According to PBEsol on r2SCAN+rVV10 geometries, a freestanding (100)-oriented ZrO2 thin film 6 cation layers thick, cut from the ferroelectric orthorhombic Pca2_1 phase (polar axis c, 1×2 cell, bare, doped with 1 Hf for Zr per 51 Å² cell, dopants in the second cation layer) (remark: the same calculation in r2SCAN+rVV10 missed its lab check; the doped film is only metastable; the doped film is only metastable with the dopants in the middle) has a segregation energy from the film's middle (negative if favorable) of 0.013 eV per Hf.

According to PBEsol on r2SCAN+rVV10 geometries, an unsupported (110) slab of rutile GeO2 (space group P42/mnm) containing 6 cation layers (2×1 cell, bare, doped with 1 Hf for Ge per 36 Å² cell, dopants in the second cation layer) (remark: the same calculation in r2SCAN+rVV10 missed its lab check) has a segregation energy from the film's middle (negative if favorable) of -0.167 eV per Hf.

According to one-shot HSE06 on r2SCAN+rVV10 orbitals and geometries, a free-standing (101) film of 6 cation layers cut from anatase (I41/amd) TiO2 (2×1 cell, bare, doped with 1 Hf for Ti per 39 Å² cell, dopants in the outermost cation layer) (remark: the same calculation in r2SCAN+rVV10 missed its lab check) has a segregation energy from the film's middle (negative if favorable) of -0.082 eV per Hf.